DFT results

GeSeTe (P21/m) by r2SCAN+rVV10 → elastic stiffness constant C46 17.3 GPa